Within r2SCAN on r2SCAN+rVV10 geometries, a C atom (in C2F3O2; bonded to 2 O and C) of the adsorbed product of the step OH* + CF3COOH → O2CCF3* + H2O on α-cristobalite SiO2(101) surface with 4.9 single silanol groups per nm² (adsorbed at a surface density of 0.61 × 10¹⁴ per cm²) (remark: the product may have lower forms; less sure, as electrons probably drifted into a level that the hole pulls down) is found to have a Q_Bader of C (final state, incl. core-hole charge) of 0.60 e and an adsorbate Bader electron gain in the core-hole state (overstates charge transfer) of 0.17.